* orthorhombic Ti₂TaC₃ (Pnma, #62): DFT (r2SCAN) mean imaginary relative permittivity ε″ due to interband transitions in the 800–2500 nm range 8.0, average C_abs/V of a small sphere in water (λ = 700–1350 nm) 11.2 μm² per μm³, average C_abs/V of a small sphere in water (λ = 400–700 nm) 9.3 μm² per μm³
* tetragonal SmCo₂Ge₂ (I4/mmm, #139): DFT (r2SCAN) theoretical density 8.44 g/cc, formation energy with respect to competing phases -47 meV per atom, density of states at the Fermi level 0.52 per eV per atom
* monoclinic Ti₃SnO₈ (P2, #3): HSE06, on the structure from r²SCANh, of the electrons alone, at long wavelengths HSE06 refractive index 2.300, HSE06 birefringence 0.136
* hexagonal TbPdCu₄ (P6̄m2, #187), spin-orbit: if heavy: DFT (r2SCAN) logarithmic average phonon frequency ω_log in r2SCAN, including any spin-orbit correction 12.2 meV, electron–phonon coupling constant times mean square phonon energy 70.4 meV²
* monoclinic Na₂Ca₃I₈ (C2/m, #12): hybrid DFT (HSE06) calculated smallest valence-to-conduction band separation at the same k-point 4.95 eV, theoretical density 3.54 g/cc, formation energy with respect to competing phases 20 meV per atom
* triclinic Sr₁₆V₈O₃₁ (P1, #1): r²SCAN+U enthalpy of formation -2.98 eV atom⁻¹
* Li3BiS3 (R-3): DFT (r2SCAN) theoretical density 3.78 g/cc, formation energy with respect to competing phases 31 meV per atom, atomisation energy per atom 3.37 eV atom⁻¹
* GdVO4 (I41/amd), gap: HSE06, wavelength: 220, period: 100, width: 30, height: 150: r²SCAN+U with the gap of HSE06, with independent particles film refractive index at 220 nm 2.72, Im(ñ) of the film at 220 nm 0.89
* rhombohedral HgGaSbTe (R3m, #160): r²SCAN+rVV10 incompressibility 49 GPa
* Ti6Ir7Ga16 (Fm-3m): DFT (r2SCAN) magnetic moment 0.00 μB/atom
* Sc5O7 (C2/m): isotropic Eliashberg theory in r²SCAN r2SCAN superconducting transition temperature from isotropic Eliashberg theory including any spin-orbit correction 0.0 K
* rhombohedral LiErS₂ (R3̄m, #166): hybrid DFT (HSE06) (remark: 4f levels left out) calculated energy band gap 2.92 eV